Simulation summary

Q: What does DFT-r2SCAN give for silicon triboride (SiB3) (#65)?
A: The net magnetic moment is 0.00 μB/atom.

Q: What does DFT-r2SCAN give for Cr2Be3Si (#194)?
A: The volume is 10.0 Å³/atom.

Task: estimate the DFT-r2SCAN result for La3WN5 (#186).
Answer: net magnetic moment 0.00 μB/atom

Task: estimate the DFT-PBE result for TiCoB4 (#65).
Answer: volume 8.1 Å³/atom